First-principles data

Q: What does rev-vdW-DF2 on r2SCAN+rVV10 geometries give for one NO molecule in amorphous Si36F8O68 representing fluorosilicate glass (SiOF) with 7 at.% F (remark: not checked against measurements; the glass is a bond-switching model; the search can miss sites where the gas takes an electron or reacts)?
A: The solution energy at the most stable site (relative to the free gas, negative if bound, median of 5 cells) is -0.28 eV.

Q: What does r2SCAN+rVV10 give for one Ne atom in a-Si:H with C_H = 10 at.% (simulation cell: H12Si108) (remark: not checked against measurements; a learned potential made the glass)?
A: The solution energy at the most stable site (relative to the free gas, negative if bound, median of 5 cells) is -0.05 eV and the solution energy E_sol including ZPE at the lowest-energy site (vs. the free gas, negative = bound, median of 5 cells) is -0.03 eV.

Task: estimate the r2SCAN on r2SCAN+rVV10 geometries result for one H2 molecule in Si27C18O45H54 model of organosilicate glass (SiCOH) with a methyl-to-silicon ratio of 2:3 (remark: not checked against measurements; the glass is a bond-switching model).
Answer: solution energy at the most stable site (relative to the free gas, negative if bound, median of 5 cells) -0.03 eV

Q: What does r2SCAN on r2SCAN+rVV10 geometries give for one H2O molecule in bridged organosilica glass (SiCOH) with 25% CH2 and 75% O bridges (simulated as Si32C16O48H32) (remark: not checked against measurements; the glass is a bond-switching model)?
A: The solution energy at the most stable site (relative to the free gas, negative if bound, median of 5 cells) is -0.40 eV.